{"formula": "diamond cubic elemental silicon", "sg": "Fd3̄m", "case": "C–vacancy pair (C(Si)–V(Si)), charge -1, spin 1/2, about Cs symmetry, nucleus: Si with 4 Si at 2.36 Å, 3.8 Å from the atom with the most spin", "xc": "HSE06 hybrid DFT", "net spin on the atom (in its Voronoi cell) [electrons]": 0.037, "net s spin on the atom (in its PAW sphere) [electrons]": 0.003, "net p spin on the atom (in its PAW sphere) [electrons]": 0.013, "net d spin on the atom (in its PAW sphere) [electrons]": 0.001}
{"formula": "4H-carborundum", "case": "native Si interstitial, 4H polytype, charge -1, spin 1/2, about C1 symmetry, nucleus: C with 4 Si at 1.87 to 1.92 Å, 2.66 Å from the atom with the most spin", "xc": "r²SCAN on HSE06 geometries", "remark": "this charge is never the stable one", "net spin on the atom (in its Voronoi cell) [electrons]": 0.045}